Calculated properties

MnFeAl2 in Cmcm, (110) surface, 4.1 Å film by PBEsol+DMFT -> maximum PM-phase persistent d-shell moment 3.083 μB, max. d-shell μ_inst 3.315 μB
hexagonal Mg3La (0001) surface in P6_3/mmc, thickness t = 7.9 Å by r²SCAN -> average nearest-neighbour interatomic distance 3.239 Å, distance between the top and bottom atomic planes of the slab 5.563 Å, shortest interatomic distance d_min 3.190 Å
LaCuO3 in R-3c, Sc substituting for La, 1 in 8 by r2SCAN+SOC (remark: doubtful: it includes the strain energy of another functional's geometry) -> energy of substitution 1.56 eV
tetragonal In2AlAs2Sb in I-4m2 by r²SCAN -> mean atomic volume 28.5 Å³ per atom
RuNiCu in Imm2, (010) surface, 3.6 Å film by GGA-PBEsol -> magnetic moment per atom 0.49 μB/atom
tetragonal RuCoAl2 in P4/mmm by r²SCAN -> calculated Eg 0.00 eV
orthorhombic BaAg2HfSe4 (001) surface in I222, thickness t = 4.2 Å by r²SCAN -> valence band maximum below the vacuum level 5.83 eV
monoclinic Ni3Co2Pt in Pm by PET-OMat-S (machine-learned potential) -> mean atomic volume 11.8 Å³ per atom
AcCuF6 in R-3m, (11-20) surface, 10.7 Å film by GGA-PBEsol -> magnetic moment per atom 0.25 μB/atom
tetragonal VPd2Au2 in I4/mmm, neutral antisite vanadium on the Au sublattice, supercell of 25 atoms by r²SCAN -> average DOS within approximately ±0.4 eV of the Fermi level 0.677 states/eV per atom, spin polarization P close to the Fermi level 25.62 %, net spin magnetization integrated over the cell 12.66 μB, largest on-site spin moment 2.368 μB
monoclinic ScSbO4 in P2_1/c by vdW-DF-C09 -> calculated Eg 2.11 eV
stishovite (silicon(IV) oxide), (100)-oriented surface, thickness t = 8.4 Å by GGA-PBEsol -> surface energy per unit area 1.31 J m-2 [experiment: SiO2 (amorphous): mean surface energy = 0.259 J/m² (296 K, surface in air, HF solution calorimetry)]